α-Ge, Ru substitutional, at the measured lattice, charge -1, spin 1/2, about C3v symmetry, nucleus: Ge with 4 Ge at 2.44 to 2.45 Å, 10.16 Å from the atom with the most spin, mean of 3 alike by HSE06 (remark: sensitive to the k-mesh; the isotropic part lacks core polarization) → ⁷³Ge isotropic HF parameter a -9.81 MHz, anisotropic ⁷³Ge hyperfine coupling constant b (A∥ = a + 2b) -0.27 MHz
bilayer of MoSiGeN4 (N-Ge-N-Mo-N-Si-N from the bottom) on WSi2N4 sliding from AbBcBbA BaAcAaB to AbBcBbA CbBaBbC stacking, stacking order: bottom → top, anions: uppercase, in-plane lattices: strained to match by LDA (remark: not checked against measurements) → lattice constant a 2.905 Å, change in the electrostatic potential step (top vacuum minus bottom vacuum) -100.5 mV, switchable 2D polarisation (half the magnitude of the change in vertical dipole per unit area) 0.445 pC/m, sliding barrier (out of AbBcBbA BaAcAaB stacking) 39.46 meV per unit cell, sliding barrier per area (out of AbBcBbA BaAcAaB stacking) 5.400 meV/Å², sliding barrier (out of AbBcBbA CbBaBbC stacking) 0.35 meV per unit cell
amorphous In-Ga-Zn oxide (In:Ga:Zn = 2:1:1), O atom (neighbours Ga at 1.83 Å (which has 4 O), Zn at 1.93 Å (5 O), In at 2.25 Å (6 O)), defect-free, quenched sample 8 by r2SCAN ΔSCF (remark: not checked against measurements; a learned potential made the glass) → O 1s binding energy relative to the average for oxygen in the defect-free film -0.30 eV
O interstitial near the amorphous Al2O3/amorphous InGaZnO4 interface, on the a-InGaZnO4 side, 4.4 Å from interface 1, bonds: 2 O at charge +2, 2 Ga and 1 Zn at charge -2 by HSE06 (remark: one site in one model; its depth differs with its charge; this method missed its lab check) → isotropic part of the 17O hyperfine tensor at the atom with the largest spin, charge state +1 -54.7 MHz
otherwise hydrogen-terminated diamond(111), reaction H(g) + SiH2Cl* → SiH2* + HCl(g) (abstraction by a radical) at a surface C atom, H on an adjacent C, 0.88 nm² surface cell by ωB97M-V//r2SCAN+rVV10 (remark: not checked against measurements) → energy of adsorption before reaction, with negative values for bound states 0.03 eV, energy of the separated products relative to the separated reactants 0.14 eV, energy of reaction from isolated reactants to adsorbed products, before any product desorbs -0.02 eV, desorption energy of the gas-phase product 0.16 eV
ordered Hf0.5Zr0.5O2 in Pc, Ta on the Hf site complexed with Y on the Hf site, chemically ordered alloy, most stable configuration at every charge state by r²SCAN (remark: its two charges lie on unlike sites or axes; not checked against measurements) → (-1/0) charge transition level above the VBM 4.11 eV, linear pressure coefficient of ε(0/-1) − E_VBM 11 meV/GPa, pressure dependence of the (0/-1) level depth below EC, d(EC − ET)/dP 2 meV/GPa
Mn/Mg(0001) (single adatom) by RPBE (remark: the same calculation in r2SCAN+rVV10 missed its lab check on metal adatoms) → E_ads (vs. isolated atom, negative = bound) -1.245 eV
SiC in P63mc, boron interstitial at the 30-degree C-core basal-plane Shockley partial, 4H polytype, Burgers vector 1/3⟨1-100⟩, line along ⟨11-20⟩, glide plane (0001), core structure: glide set, with its core atoms paired along the line, one defect per 12.3 Å of line by r²SCAN (remark: not checked against measurements) → core-site defect level (+1/-1) above bulk Ev 1.66 eV, Fermi level above the bulk VBM at which the defect in the bulk changes between charge states +3 and +2 0.56 eV, Fermi level above the bulk VBM at which the defect in the bulk changes between charge states +2 and +1 1.12 eV, Fermi level above the bulk VBM at which the defect in the bulk changes between charge states +1 and -1 2.16 eV
BN in F-43m, Gd on B's site by HSE06 (remark: not converged with the cell's size; the host's gap may be too narrow; 4f levels left out) → (0/+1) charge transition level above the VBM 0.34 eV, (0/+1) charge transition level below the CBM 5.45 eV
Nb2N in P-31m, Cd on N's site, the lowest of the inequivalent sites by RPBE on r2SCAN geometries (remark: not checked against measurements) → defect formation energy of dissolved Cd, chemical potentials set by bulk Cd and N2 8.79 eV
HfSiO4 in I41/amd, Al on the Si site complexed with F on the O site, charge +1, spin 1/2, about C1 symmetry, nucleus: Si with 4 O at 1.63 Å, 3.28 Å from the atom with the most spin by r2SCAN on HSE06 geometries → spin-up minus spin-down electron count in the atom's Voronoi cell -0.002 electrons
amorphous mixed oxide of indium, gallium and zinc in the atomic proportions 3:2:1, Zn atom (bonded to 5 O; 3.85 Å from the defect) at an O vacancy holding two H (charge +2; as one H on metal and a hydroxyl; the missing O was bonded to 2 In and 1 Ga; nearest metals In at 2.0 Å, In at 2.1 Å, Ga at 2.8 Å, Ga at 3.0 Å and Ga at 3.4 Å) by r²SCAN (remark: such values missed their lab check; a learned potential made the glass) → C_Q(⁶⁷Zn) 21.4 MHz, ηQ 0.65
Pd2Si in P-62m, Ta on the Pd site, most stable of the symmetry-inequivalent sites, chemical-potential limits from the pure elements or the onset of spontaneous vacancies, other compounds neglected by PBEsol on r2SCAN geometries (remark: not checked against measurements) → Ta impurity formation energy in the Pd-rich limit, referenced to bulk Ta 1.23 eV, Ta impurity formation energy in the Si-rich limit, referenced to bulk Ta 0.08 eV
β-Si3N4(10-10) with a mixed termination of 4.5 NH2 nm⁻² and 4.5 NH nm⁻², etch step (*N)2SiF2 + HF(g) + HF(g) → (*N)SiF3 + *NH + HF(g) (HF breaking the Si-N back bond, with a second HF as the proton's relay; once the site has reacted with 1 HF), in-plane cell area of 1.32 nm² by transition-state theory on RPBE//r2SCAN+rVV10 (remark: r2SCAN+rVV10 missed its lab check on barriers; a higher saddle may lie on the way; a proton is already shared or passed in the adsorbed state) → log10 of the rate constant in s⁻¹ for reaction from the adsorbed state at 25 °C -21.6, log10 of the rate constant in s⁻¹ for reaction from the adsorbed state at 250 °C -6.9, log10 of the rate constant in s⁻¹ for reaction from the adsorbed state at 600 °C 1.0
amorphous In-Zn oxide (In:Zn = 1:2), O atom (bonded to 1 In and 3 Zn; 3.89 Å from the defect) at interstitial H (charge +1; as a hydroxyl; nearest metals Zn at 2.3 Å, Zn at 2.4 Å, In at 2.5 Å, Zn at 2.5 Å and Zn at 2.6 Å) by r²SCAN (remark: not checked against measurements; a learned potential made the glass; without the cell's charged background, about 0.2 eV higher per unit of positive charge; with the core hole its sign may differ) → initial-state chemical shift of the O 1s binding energy from its mean in the defect-free film 0.31 eV, initial-state chemical shift of the O 1s XPS binding energy from the same atom's defect-free value 0.03 eV
α-cristobalite SiO2(101) with 4.9 single silanols per nm², band of the symmetric Al-C stretch of CH3 bonded to Al (one mode per cell) at the reacting site after the step Hf-O-H* + AlMe3 → Hf-O-AlMe2* + CH4 (earlier: HfCl4 binds at O-H and loses Cl as HCl, then H2O replaces the grafted group's Cl with OH, releasing HCl (three times)), 1.6 nm² cell by PBEsol (remark: such values missed their lab check in r2SCAN+rVV10; the product may have lower forms) → ω_harm 556 1/cm
monoclinic HfO2 in P21/c, Ca on the Hf site complexed with S on the O site, charge +1, spin 1/2, on the O site with 3 Hf at a mean 2.08 Å, about C1 symmetry, nucleus: O with 3 Hf at 2.04 to 2.13 Å, 2.62 Å from the atom with the most spin by HSE06 (remark: this charge is never the stable one) → p-projected spin magnetization within the atom's PAW sphere 0.027 electrons
Ru at the coincidence interface of Cu(111) with two sheets of 2H-MoS2, substituting for Cu 3.1 Å from the interface plane, one solute atom per 1.04 nm², matched at 19:12 surface cells, rotated by 6.6°, MoS2 strained by -0.2% and -0.2% by r2SCAN+rVV10 (remark: not checked against measurements; an idealized interface, with no sites tried inside the MoS2) → segregation energy relative to a substitutional site in bulk Cu (negative = favorable segregation) 0.07 eV
amorphous-phase Ga2O3, Ga atom (bonded to 4 O; 3.22 Å from the defect) at an O vacancy holding two H (charge 0; as two H on metals; the missing O was bonded to 3 Ga; nearest metals Ga at 1.7 Å, Ga at 2.1 Å, Ga at 2.9 Å, Ga at 3.2 Å and Ga at 3.5 Å) by r²SCAN (remark: such values missed their lab check; a learned potential made the glass) → NQCC C_Q for Ga-71 -22.7 MHz, ηQ 0.12
Si in Fd-3m, Ga_Si at a 60-degree perfect dislocation, Burgers vector 1/2⟨110⟩, line along ⟨110⟩, glide plane (111), core structure: glide set, with a 5/7 ring and its core atoms paired along the line, one defect per 15.4 Å of line by HSE06 on r2SCAN geometries (remark: not checked against measurements) → stable q (core site, EF − EV = Eg/2) -1 e, thermodynamically stable defect charge state in bulk, midgap Fermi level -1 e
pristine Al(111), C atom (in C5H5; bonded to H and 2 C; one of 4 alike) of the adsorbed product of the step CoCp2 → Co(C5H5)* + C5H5*, adsorbed at a surface density of 0.91 × 10¹⁴ per cm² by r2SCAN+rVV10 (remark: the product may have lower forms) → internuclear distance of the carbon-hydrogen bond 1.08 Å, smallest bonded C–C distance 1.40 Å, longest C-C bond distance 1.43 Å, vertical distance above the highest heavy atom of the adsorbate-free surface 2.8 Å
H at an interstitial site in a-InGaZnO4, simulation cell of 168 atoms, sample ID 1, Fermi level at the conduction band bottom, energies vs. ½H2 by DD-PBE0 (remark: a learned potential made the glass; the activation energy is too high, to judge by measurements) → combined formation (lowest) and long-range migration energy, E_f + Eb, in the +1 charge state 0.70 eV
bixbyite In2O3 in Ia-3, N on the O site complexed with Ti on the In site, charge +1, spin 1/2, on the In site with 6 O at a mean 2.19 Å, about C1 symmetry, nucleus: In with 5 O at 2.18 to 2.21 Å and 1 N at 2.28 Å, 2.28 Å from the atom with the most spin by r2SCAN on HSE06 geometries (remark: this charge is never the stable one; the isotropic part lacks core polarization) → isotropic hyperfine coupling constant a_iso for ¹¹⁵In -126 MHz, b(¹¹⁵In) (A∥ = a + 2b) 1.72 MHz
interstitial Cl in amorphous In-Ga oxide (In:Ga = 3:1), mean over sites, Fermi level at the conduction band minimum, against ½Cl2 by r²SCAN (remark: a learned potential made the glass; not checked against measurements) → formation energy in charge state -1 -0.03 eV
B-Nb2O5, Ru on the Nb site by DD-RSH-CAM (remark: less sure for a partly filled d or f shell) → (-3/-2) charge transition level below the CBM 0.66 eV
isolated Mo atom adsorbed on 1L-WSe2 at +1.5% biaxial strain by r2SCAN+rVV10 (remark: this method missed its lab check on metal adatoms) → E_ads (vs. isolated atom, negative = bound) -0.749 eV
clean (100) surface of TiN, reaction AlMe2* → AlMe* + Me* (further dissociation; following AlMe3 → AlMe2* + Me*; the grafted Al is bonded to one N of the surface), surface supercell of 1.16 nm² by r2SCAN+rVV10 (remark: its electronic state is in doubt; the saddle may be that of another motion) → zero-point energy difference between transition state and initial state -0.05 eV
pre-reactive complex for the protonolysis reaction Zr(NH2)Cl3 + NH3 → Zr(NH2)2Cl2 + HCl in the gas phase, singlet state by ωB97M-V//ωB97X-D3(BJ) (remark: not checked against measurements) → relative enthalpy at 298 K (vs. separated reactants) -88.7 kJ mol⁻¹
a (111) superlattice of perovskite SrZrO3 and BaZrO3, 3 and 1 cation planes in turn, stress-free, space group P21, pseudocubic axes a ≤ b ≤ c, single domain at 0 K and fixed strain by PBEsol (remark: not checked against measurements; the cell is polar, so this may be a frozen ferroelectric's response) → minimum principal static relative permittivity 35.8, intermediate principal static dielectric constant 41.9, largest principal component of the total (electronic + ionic) static dielectric tensor 43.0
interstitial Ni impurity in hydrogenated silicon carbonitride dielectric (amorphous SiCN:H, [H] = 39 at.%), most stable site in each amorphous cell, cell-averaged by r2SCAN+rVV10 on r2SCAN geometries (remark: not checked against measurements; the glass is a bond-switching model) → (0/+1) charge transition level above the VBM 1.03 eV
an extra F atom in amorphous Ir45Ta55, in one cell, at the most stable site, with nearby atoms Ta 2.08, Ta 2.13, Ta 2.17 Å away, without zero-point energy by PBEsol on rescaled r2SCAN geometries (remark: not checked against measurements; a site's energy may be too low, if the glass itself settled; a most stable site has a host atom moved to another place, and a lower one may have been missed; the search's rougher settings may have chosen the wrong site or path; a learned potential made the glass) → energy of solution per solute atom at the most favorable site with respect to gas-phase F2 -2.90 eV
reactant complex of the gas-phase protolysis Hf(N(CH3)2)4 + (CH3)2NNH2 → Hf(CH3N(CH3)NH)(N(CH3)2)3 + HN(CH3)2, singlet state by r2SCAN-D4//ωB97X-D3(BJ) (remark: not checked against measurements) → relative enthalpy at 298 K (vs. separated reactants) -51.7 kJ mol⁻¹